PH3 adsorbed on bare tetragonal W2N(001), of the β-Mo2N type (coverage 0.68 per nm², intact) was studied in r2SCAN+rVV10 (remark: the surface is metastable, as it has a lower form; at best metastable, as a reacted form is lower in r2SCAN+rVV10), where its shortest bond from adsorbate P to surface W equals 2.47 Å and its largest change in P-H bond length on adsorption equals -0.006 Å.